Simulation summary

With HSE06, we obtain for a (0 1 1̄)-oriented surface of gadolinium copper oxide Gd₃CuO₆ [P1̄] (terminated by half a layer of CuO₂ over GdO, from the bulk band edges) a VBM depth below vacuum of 6.69 eV.
With r2SCAN+U, we obtain for the (001) surface of Ni3Mo2O8(TeO3) [C2/m] (ending in 2 O over O, from the bulk band edges) a VBM depth below vacuum of 7.79 eV.
Calculations on a (0 1 0)-oriented surface of iron molybdenum sulfide FeMo₃S₄ [P1̄] (terminated by FeS over S, from the bulk band edges) with r²SCAN yield a VBM depth below vacuum of 5.02 eV.
With r2SCAN+U, we obtain for a (0 0 1)-oriented surface of barium chromium fluoride BaCrF₄ [I4/mcm] (terminated by half a layer of Cr over 2 F, from the bulk band edges) a VBM depth below vacuum of 5.66 eV.
With r²SCAN, we obtain for a (011̄2)-oriented surface of norsethite barium magnesium carbonate [R3̄m] (terminated by O over C, 2 O and BaMg, from the bulk band edges) a VBM depth below vacuum of 7.65 eV.
With HSE06, we obtain for a (1 0 1)-oriented surface of disodium tin trioxide (Na₂SnO₃) [C2/c] (terminated by O over Na₂SnO, from the bulk band edges) a VBM depth below vacuum of 6.42 eV.
With r²SCAN, we obtain for a (1 1 0)-oriented surface of thortveitite (scandium pyrosilicate) (terminated by 2 O over Sc, from the bulk band edges) a VBM depth below vacuum of 7.90 eV.
Calculations on the (10-10) surface of Ga(IO3)3 [P63] (ending in O over O, I and O, from the bulk band edges) with HSE06 yield a VBM depth below vacuum of 9.30 eV.
Calculations on a (1 0 1)-oriented surface of intermetallic BaMg₂Bi₂ [I4/mmm] (terminated by Bi over Mg, from the bulk band edges) with r2SCAN+rVV10 yield a VBM depth below vacuum of 4.33 eV.
With r²SCAN, we obtain for a (0001)-oriented surface of calcium magnesium copper arsenide Ca₃Mg₂Cu₂As₄ [P3̄m1] (terminated by Mg over As, from the bulk band edges) a VBM depth below vacuum of 2.51 eV.
With r2SCAN+U, we obtain for the (111) surface of ScCrF6 [Fm-3m] (ending in half a plane of Cr over 3 F, from the bulk band edges) a VBM depth below vacuum of 8.82 eV.
Calculations on a (1 0 1)-oriented surface of beta-Cu₂BaS₂ (terminated by S over Cu, from the bulk band edges) with HSE06 yield a VBM depth below vacuum of 5.16 eV.
With r²SCAN, we obtain for the (102) surface of SrCuSeF [P4/nmm] (ending in CuF over SrSe, from the bulk band edges) a VBM depth below vacuum of 3.70 eV.
With r²SCAN, we obtain for a (0 0 1)-oriented surface of triclinic tungstia [P1̄] (terminated by O over WO₂, from the bulk band edges) a VBM depth below vacuum of 8.27 eV.
Calculations on a (1 0 0)-oriented surface of LiGe₂N₃ [Cmc2₁] (terminated by N over Ge, from the bulk band edges) with HSE06 yield a VBM depth below vacuum of 7.58 eV.
With r²SCAN, we obtain for a (0 1 0)-oriented surface of titanium tin oxide TiSn₃O₈ [Immm] (terminated by 2 O over TiSn₃O₄, from the bulk band edges) a VBM depth below vacuum of 8.16 eV.
With r²SCAN, we obtain for a (1 0 3)-oriented surface of silver gallium aluminum selenide Ag₃Ga₂AlSe₆ [I4̄] (terminated by 3 Ag over 3 Se, 3 Ag, 3 Se and 3 Ga, from the bulk band edges) a VBM depth below vacuum of 5.55 eV.
With r2SCAN+rVV10, we obtain for a (011̄20)-oriented surface of In₄HgP₄S [R3m] (terminated by In₄P₄S over Hg, from the bulk band edges) a VBM depth below vacuum of 5.61 eV.
With r2SCAN+rVV10, we obtain for a (2 1 1)-oriented surface of intermetallic La₃Au₃Bi₄ [I4̄3d] (terminated by Bi over La, from the bulk band edges) a VBM depth below vacuum of 4.15 eV.
With HSE06, we obtain for a (0001)-oriented surface of ordered MoSe₁.₅S₀.₅ [P6̄m2] (terminated by S over Mo, from the bulk band edges) a VBM depth below vacuum of 5.51 eV.
Calculations on a (1 0 0)-oriented surface of platinum tin telluride PtSnTe [P2₁3] (terminated by SnTe over 2 Pt, from the bulk band edges) with r²SCAN yield a VBM depth below vacuum of 4.80 eV.
Calculations on a (101̄1)-oriented surface of magnesium cadmium oxide Mg₂CdO₃ [P3̄m1] (terminated by half a layer of Cd over O, from the bulk band edges) with r²SCAN yield a VBM depth below vacuum of 5.10 eV.
Calculations on the (110) surface of Sc3WO7 [C2221] (ending in half a plane of O over 2 O and O, from the bulk band edges) with r2SCAN+U yield a VBM depth below vacuum of 6.05 eV.
Calculations on a (1 0 1̄)-oriented surface of yttrium polyphosphate (YP₃O₉) [P2₁/m] (terminated by 2 O over 2 O (out of P₂O₂), O, 2 P (out of P₂O₂), PO, 2 O and 2 O, from the bulk band edges) with HSE06 yield a VBM depth below vacuum of 11.09 eV.
In experiments on the (100) surface of MgO (Fm-3m), the ionisation energy is 6.7 eV (rock-salt, (100) face). With HSE06, we obtain for a (1 0 0)-oriented surface of magnesium monoxide (MgO) (terminated by MgO over MgO, from the bulk band edges) a VBM depth below vacuum of 6.10 eV.
With r²SCAN, we obtain for a (0 0 1)-oriented surface of barium copper oxide BaCu₂O₃ [Cmmm] (terminated by half a layer of Ba over Cu₂O₃, from the bulk band edges) a VBM depth below vacuum of 1.96 eV.
With r2SCAN+U, we obtain for the (110) surface of MgV3O7 [Pnma] (ending in O over V and 2 O, from the bulk band edges) a VBM depth below vacuum of 6.24 eV.
With HSE06, we obtain for a (1 0 1)-oriented surface of indium tin telluride In₂SnTe [I4̄2d] (terminated by half a layer of In over Te, from the bulk band edges) a VBM depth below vacuum of 4.93 eV.
With r2SCAN+rVV10, we obtain for a (1 0 0)-oriented surface of potassium silver selenide KAgSe [P4/nmm] (terminated by KAgSe over KAgSe, from the bulk band edges) a VBM depth below vacuum of 3.95 eV.
Calculations on a (1 0 2)-oriented surface of barium strontium tin oxide Ba₄SrSn₅O₁₅ [P4/mmm] (terminated by SrO over SnO₂, from the bulk band edges) with HSE06 yield a VBM depth below vacuum of 5.84 eV.
Calculations on a (3 1 1)-oriented surface of rock salt lanthanum mononitride (terminated by half a layer of La over N, from the bulk band edges) with r²SCAN yield a VBM depth below vacuum of 2.04 eV.
Calculations on a (1 0 0)-oriented surface of calcium cobalt nitride CaCoN [P4₂/mmc] (terminated by Ca₂N over Co₂N, from the bulk band edges) with r²SCAN yield a VBM depth below vacuum of 3.00 eV.